DFT results

Formula; Symmetry; Case; Functional; Remark; Result
the product complex of the gas-phase ligand exchange Mo(N(CH3)2)4 + BH3 → MoH(N(CH3)2)3 + BH2N(CH3)2; -; singlet; PW6B95-D3(BJ)//ωB97X-D3(BJ) (ωB97X-V for some structures); not checked against measurements; ΔH_298 with respect to the isolated reactants -154.2 kJ mol⁻¹
O impurity at the Σ5 (310)[001] symmetric tilt grain boundary in face-centered cubic Ir; -; one segregated atom for every 0.94 nm² of boundary; r2SCAN; only its sign was checked against measurements; "Rice-Wang ΔW_sep per solute, no solute migration to a better surface site after cleavage (< 0 embrittling) -2.03 eV; segregation-induced change in ideal work of fracture per unit area, solute staying at its as-cleaved site -0.35 J/m²"
W in place of one Si atom in the top plane of the Co/Si-terminated CoSi(100) surface; -; -; rev-vdW-DF2; -; "vertical offset of W above the highest atoms of the clean substrate 0.12 Å; Δr(W) relative to the lattice site 0.17 Å; W–Co NN distance 2.38 Å; W–Si NN distance 2.67 Å; net charge on tungsten (Bader partitioning) 0.54 e; maximal displacement magnitude among host atoms 0.10 Å"
SiO2 on Si(001) (model 2); -; "O atom (bonded to 2 Si at 1.62 to 1.64 Å with an angle of 144°; 3.5 Å from the defect's centre; 2.8 Å into the Si from the interface) at a regular Si-Si bond with added H (charge 0; spin moment 1 μB; 1.8 Å into the Si from the interface) in a stack"; HSE06 ΔSCF; "atoms' shifts narrowly missed their lab check; one small model of the interface; the mean of any spin-split line; atoms move off their sites; the passivant doesn't stay bonded at the defect; the named bond stays whole, and another breaks; includes this model's interface dipole"; ΔEB(O 1s) referenced to the average line position inside the a-SiO2 layer without the defect -1.61 eV
the gas-phase reaction Bi(OEt)3 + NH3 → Bi(NH2)(OEt)2 + EtOH; -; -; transition-state theory on r²SCAN-D4//PBE0-D3(BJ); "not checked against measurements; the saddle lies below the separated products; the barrier from the reactants' complex may be much higher"; "common logarithm of the pseudo-unimolecular rate constant in s⁻¹ at 200 °C with the co-reactant at 100 Pa -0.8; common logarithm of the pseudo-unimolecular rate constant in s⁻¹ at 300 °C with the co-reactant at 100 Pa -0.3; common logarithm of the pseudo-unimolecular rate constant in s⁻¹ at 400 °C with the co-reactant at 100 Pa 0.0"
nickel disilicide (NiSi2); -; close-packed step with a triangular microfacet (type B) between (111) terraces, fluorite structure, unreconstructed, terrace ending in a whole Si-Ni-Si layer, one layer high, from the vicinal (331) surface with terraces 7.7 Å wide, second lowest-energy edge termination in PBEsol at midway chemical potentials, whose least coordinated atom is Ni with 4 neighbours, with 1 fewer Si atom per period than the crystal and its terraces would have; PBEsol; such dipoles came out smaller than the few measured ones; electric dipole moment of one repeat length of step (positive for work function change ΔΦ < 0) -0.128 D
bare α-Al2O3(0001); -; reaction Al* + HCOOH(g) → Al(HCOO)* + H* (on O) at a top Al atom (originally bonded to 3 O), 1.37 nm² cell; RPBE//r²SCAN+rVV10; not checked against measurements; energy change on ligand uptake -1.81 eV
clean Cu(111) vs. a-Si3N4 bearing 4.3 NH2/nm² and 4.3 NH/nm²; -; "initial uptake of tetrakis(tert-butoxo)hafnium after the inhibitor aniline (100 Pa; a full layer wherever it stays), precursor pressure of 10 Pa"; transition-state theory on optB88-vdW//r²SCAN+rVV10 (no better than guessing on published processes); "r2SCAN+rVV10 missed its lab check on sticking probabilities; first steps on ideal surfaces, not a film's selectivity; one patch of a glass that a learned potential made; the limits are for a further step that takes 1 s or no time; the slab has a lower form; this approach missed its lab check on selectivity; uptake on Cu(111) is rough"; "lower limit of log10 of the uptake-rate ratio Cu(111)/Si3N4 at 250 °C -3.7; lower limit of log10 of the uptake-rate ratio Cu(111)/Si3N4 at 350 °C -4.7; upper bound for the uptake rate on Cu(111) relative to that on Si3N4, as log10, at 250 °C -0.7; upper bound for the uptake rate on Cu(111) relative to that on Si3N4, as log10, at 350 °C -0.3"
hafnium oxide (HfO2); Pca21; Pd interstitial, minimum-energy geometry along the jump path; PBEsol; not checked against measurements; "P_min (q = 0), lowest principal value of the elastic dipole tensor Pij (P > 0 for expansion) 11.4 eV; P2 (q = 0), elastic dipole tensor eigenvalue with P1 ≤ P2 ≤ P3 (positive for expansion) 20.3 eV; P1 in the 0 charge state (elastic dipole principal values ordered P1 ≥ P2 ≥ P3, positive for dilatation of the crystal) 29.0 eV"
GaAs; F-43m; in shear on (110) along [1-10], other stresses relaxed; r2SCAN; -; "normal strain εn across the shear plane at γ = 21% -2.1 %; normal strain εn across the shear plane at γ = 24.5% -2.9 %; normal strain εn across the shear plane at γ = 28% -3.9 %; normal strain εn across the shear plane at γ = 31.5% -5.0 %; normal strain εn across the shear plane at γ = 35% -6.3 %; normal strain εn across the shear plane at γ = 38.5% -7.5 %"
gaseous PdCp; -; name: (cyclopentadienyl)palladium; CCSD(T)//ωB97X-D3(BJ); not checked against measurements; vertical detachment energy of the rearranged anion 1.79 eV
HfO2:Sn (6.25 cat%) in the monoclinic P21/c phase; -; film constrained in plane to the (111) net of the polar phase, biaxially strained by 0%, own lowest-energy orientation, alloy modeled by one Hf30Sn2O64 SQS; r²SCAN+rVV10; the monoclinic phase is strongly distorted; "effective coordination of Sn atoms 5.9; mean interatomic distance from Sn to its bonded neighbors 2.070 Å; effective coordination of Hf atoms 6.2; mean interatomic distance from Hf to its bonded neighbors 2.112 Å; effective coordination of O atoms 3.2; mean interatomic distance from O to its bonded neighbors 2.113 Å"
gaseous AlCl2(OMe)⁺; -; doublet, cation of: dichloro(methoxo)aluminium; ωB97X-D3(BJ); -; "Al partial atomic charge (Hirshfeld) 0.72 e; Hirshfeld charge on each Cl atom -0.07 e; Hirshfeld charge of the OMe group 0.43 e; Hirshfeld atomic spin population of aluminum 0.01; Hirshfeld spin population per Cl atom 0.02; Hirshfeld spin density on the methoxy group 0.94"
gas-phase dissociative ionization e⁻ + Zr(OtBu)4 → Zr(OtBu)3⁺ + OtBu + 2 e⁻; -; -; B2GP-PLYP-D3(BJ)//ωB97X-D3(BJ); not checked against measurements; thermochemical threshold at 0 K 10.63 eV
Cl/SiO2(101) (α-cristobalite, Cl coverage 4.9 nm⁻²); -; recoil ejection of Cl from the surface, outermost Cl atom with 1 Cl-Si bond to the surface, 5.918 eV recoil along the outward surface normal, 1.63 nm² cell, 0 K, single trajectory; r²SCAN molecular dynamics; -; "normal kinetic energy of the Cl atom at 9.56 fs 4.67 eV; normal kinetic energy of the Cl atom at 21.3 fs 2.91 eV; normal kinetic energy of the Cl atom at 36.59 fs 1.51 eV; normal kinetic energy of the Cl atom at 54.59 fs 0.84 eV; normal kinetic energy of the Cl atom at 84.59 fs 0.41 eV"
polar Pca2₁ Hf0.5Zr0.5O2 with cation-site fractions of 12.5% Y and 12.5% Ta; -; zero external stress, single Hf12Zr12Y4Ta4O64 SQS cell, concerted ferroelectric switching via tetragonal geometry; HSE06 on r²SCAN+rVV10 geometries; not checked against measurements; activation barrier for ferroelectric switching 38.4 meV per formula unit
cubic SiC (3C, F-43m) with 3.12% of the carbon atoms replaced by indium (1.5×10²¹ cm⁻³); -; periodically doped with neutral impurities, r2SCAN cell parameters from before doping, excluding SOC; HSE06 on r²SCAN geometries; not checked against measurements; "total spin moment per impurity 1 Bohr magnetons; local magnetization on In 0.24 Bohr magnetons; spin magnetic moment on the atoms coordinating In 0.20 Bohr magnetons"
decomposition of adsorbed MoO(C6H6) to adsorbed MoO and adsorbed C6H6 on the Mo(321) surface; -; -; RPBE//rev-vdW-DF2; this method puts whole depositions too far uphill; ΔEr (each adsorbed species calculated separately) 0.07 eV
amorphous In-Zn-O with In:Zn = 1:2; -; "O atom (bonded to 3 In and 1 Zn; 3.02 Å from the defect) at interstitial H (charge -1; as H on metal; nearest metals Zn at 1.5 Å, In at 2.2 Å, Zn at 2.5 Å, In at 2.6 Å and Zn at 2.8 Å)"; HSE06 on r²SCAN geometries; "such values missed their lab check; a learned potential made the glass; usually not the lowest form at this charge; includes a lasting rearrangement of the glass"; nuclear quadrupole coupling constant C_Q of ¹⁷O -2.37 MHz
the reaction WOBr* → WBr* + O* on W(110); -; -; harmonic transition-state theory on RPBE//rev-vdW-DF2; further bonds break past the saddle; "log10 of the forward rate constant in s⁻¹ at 200 °C -1.2; log10 of the forward rate constant in s⁻¹ at 300 °C 1.2; log10 of the forward rate constant in s⁻¹ at 400 °C 2.9; log10 kb (s⁻¹ per site, unit coverages) at 300 °C 0.8"
layered hexagonal (held flat) AlN with Ca on 33.3% of the cation sites and Ta on 16.7% of the cation sites; -; stress-free, one quasi-random Al24Ca16Ta8N48 cell; r²SCAN+rVV10; -; "effective coordination of Al atoms 4.0; mean interatomic distance from Al to its bonded neighbors 1.960 Å; effective coordination of Ta atoms 4.6; mean interatomic distance from Ta to its bonded neighbors 2.025 Å; effective coordination of Ca atoms 4.8; mean interatomic distance from Ca to its bonded neighbors 2.307 Å"
the reaction SiBrI* → SiBr* + I* on Si-terminated C54-TiSi2(111); -; -; harmonic transition-state theory on optB88-vdW//rev-vdW-DF2; "the same calculation in rev-vdW-DF2 missed its lab check on barriers; no saddle, as the path falls straight to the products"; "log10 of the forward rate constant in s⁻¹ at 200 °C 8.7; log10 of the forward rate constant in s⁻¹ at 300 °C 9.4; log10 of the forward rate constant in s⁻¹ at 400 °C 10.0; log10 kb (s⁻¹ per site, unit coverages) at 300 °C 9.0"
single Ru atom on free-standing ML 1H-MoS2 with a pair of nearest-neighbour vacant S columns; -; -; rev-vdW-DF2 on r²SCAN+rVV10 geometries; "not checked against measurements; assumes that the spin changes freely; leaving the opening costs more"; out-of-plane migration barrier through the layer from the landing site 1.23 eV
4H-SiC; P63mc; Li on Si's site, 4H polytype, quasi-cubic (k) Si site, charge -3, no free-carrier scattering, 1e20 defects/cm³, averaged over directions; HSE06 (partly with r²SCAN force constants) + T-matrix and Boltzmann transport; the same calculation in r2SCAN missed its lab check on dopants that give free carriers; lattice thermal conductivity κL at 300 K in the mass-only approximation for defect scattering 391 W m-1 K-1
clean Si(001)-(2×1) with one Ga atom in the nearest equivalent top-layer site not bonded to the reaction site; -; reaction PH3(g) → PH2* + H* (dissociative adsorption) at the two atoms of one dimer (bare Si and bare Si), 2.36 nm² supercell; transition-state theory on HSE06-D3(BJ)//r²SCAN+rVV10; r2SCAN+rVV10 missed its lab check on barriers; log10 of the reaction rate per free site in s⁻¹ from the gas at 1 Torr and 1000 °C 4.5
gaseous ZrCl3(NHtBu); -; name: (tert-butylamido)trichlorozirconium; ωB97M-V without VV10//ωB97X-D3(BJ); -; molecular dipole moment 3.76 D
initially bare CoSi2(111), ending in a Si-Co-Si trilayer, after adsorbing 0.9 F per nm²; -; reaction F(g) → F(surface), 1.10 nm² supercell; RPBE//r²SCAN+rVV10; not checked against measurements; coverage-averaged reaction energy, 0 → this coverage -4.43 eV
H-loss channel forming CF3OCF2⁻ in DEA to gaseous CF3OCHF2; -; parent molecule: difluoromethyl trifluoromethyl ether; B2GP-PLYP-D3(BJ)//ωB97X-D3(BJ); not checked against measurements; thermochemical threshold at 0 K 2.20 eV
layered hexagonal (held flat) Al0.75Sc0.25N with B on 12.5% of the cation sites; -; stress-free, one quasi-random Al30Sc12B6N48 cell; HSE06 on r²SCAN+rVV10 geometries; not checked against measurements; "valence band top measured from that of the wurtzite phase, using anion alignment 0.30 eV; conduction-band offset relative to the wurtzite phase, aligned at the anions -0.09 eV"
gas-phase reaction Ru(C2H5)Cp(CO)2 + Si(OH)(CH3)(OSiH3)2 → Ru(OSi(CH3)(OSiH3)2)Cp(CO)2 + C2H6; -; "second reactant: a molecular model of a silanol beside a methyl; surface modeled: a low-k organosilicate"; transition-state theory with Eckart tunneling on ωB97M-V//ωB97X-D3(BJ); not checked against measurements; "high-pressure-limit log₁₀(reaction efficiency per collision) at 100 °C -39.5; high-pressure-limit log₁₀(reaction efficiency per collision) at 200 °C -32.8; high-pressure-limit log₁₀(reaction efficiency per collision) at 300 °C -28.4; high-pressure-limit log₁₀(reaction efficiency per collision) at 400 °C -25.3"
a free-standing (111) film of 5 cation layers cut from polar orthorhombic (Pca21) ZrO2; -; polar axis c, with 1 HCl taken up on each face per 46 Å² cell; one-shot HSE06 on r²SCAN+rVV10 orbitals and geometries; "not checked against measurements; it may have no barrier to the lower form; sensitive to the arrangement of H; only metastable; the k-mesh can miss a band edge"; "ionization energy at the positive polar face 5.99 eV; VBM depth below the vacuum level of the negative polar face 8.50 eV; electron affinity (EA) on the face with positive polarisation charge 2.13 eV; P− surface electron affinity 4.64 eV; theoretical energy gap (counting any surface states) 3.86 eV"
oxygen at the coincidence-lattice interface of rhodium (111) with the tantalum-terminated (0001) face of WC-type TaN; -; solute coverage 1 atom per 1.00 nm², 16:13 coincidence cell, 13.9° rotation, TaN strained 1.5% and 1.5%; r2SCAN; "not checked against measurements; an idealized interface, with no sites tried inside the TaN"; segregation energy at the most stable site, relative to an interstitial site in bulk Rh (negative = favorable segregation) -3.69 eV